Calculated properties

According to r²SCAN, the germanium-hydrogen pair (Ge_La–H_i) in hexagonal La2O3 (charge +2, C1 symmetry, atom: the defect's H, with 1 O and 3 La as neighbours) has a H···A distance (A = nearest acceptor faced by O–H, here O) of 1.94 Å, a R(O···O) to the nearest acceptor faced by the O–H group of 2.82 Å and an O-H···O angle to the nearest acceptor that the O-H bond points toward of 149 deg.